Formula  Space group  Method  Result  observed
orthorhombic CoSr₂B₁₀  Pbam  r²SCAN  bulk modulus 160 GPa  -
Ba8Sb5I  I-4  r²SCAN+rVV10  mean Bader charge (Ba) 1.27 e; mean Bader charge (Sb) -1.86 e; mean Bader charge (I) -0.87 e  -
cubic Co₁₃La  Fm3̄c  r²SCAN  net magnetic moment 1.6 μB per atom  saturation moment per atom 1.45 μB (NaZn13 type)
rhombohedral UCm₆O₁₂  R3̄  r²SCAN  energy above hull 0.0 meV/atom; cohesive energy 6.84 eV/atom; density 10.84 g/cm³; net moment 0.00 μB per formula unit; formation energy with spin-orbit coupling -3.554 eV/atom  -
orthorhombic Au₃AgCa₃  Imm2  r²SCAN  elastic constant (C44) 20.4 GPa; elastic constant (C55) 13.5 GPa; elastic constant (C66) 30.2 GPa  -
Ba4LaRu3O12  C2/m  r²SCAN  mean electron effective mass 4.30 electron masses  -
La2B3C2  Cmmm  r²SCAN  field gradient Vzz (La) 17.3 ×10²¹ V/m²; field gradient's asymmetry (La) 0.81; quadrupole coupling size (La) 86.3 MHz; highest NQR line (La) 17.2 MHz; field gradient Vzz (C) -1.22 ×10²¹ V/m²; field gradient's asymmetry (C) 0.60  -
tetragonal ZnRuFe₂N  P4/mmm  r²SCAN  mean interband ε2 from 800 to 2500 nm 31  -
tetragonal CdIrCa₂N  P4/mmm  r²SCAN  interband ε2 (0.5 eV) 47; interband ε2 (0.75 eV) 46; interband ε2 (1 eV) 25; interband ε2 (1.25 eV) 23; interband ε2 (1.5 eV) 21; interband ε2 (2 eV) 11  -
monoclinic Pd₂Co₂ZrHf₂As₄  Pm  r²SCAN  elastic constant (C11) 204 GPa; elastic constant (C12) 99.2 GPa; elastic constant (C13) 95.2 GPa; elastic constant (C22) 225 GPa; elastic constant (C23) 114 GPa; elastic constant (C33) 249 GPa  -
triclinic C₁₅H₁₂ClF₂N₃O₃  P1̄  r²SCAN+rVV10  electron mass (at 5° from b) 3.5 m_e; electron mass (at 10° from the normal to the ab plane) 25 m_e  -
orthorhombic Al₂Cs₂As₂O₇  Imm2  r²SCAN  mean Bader charge (Cs) 0.88 e; mean Bader charge (Al) 2.57 e; mean Bader charge (As) 1.75 e; mean Bader charge (O) -1.48 e  -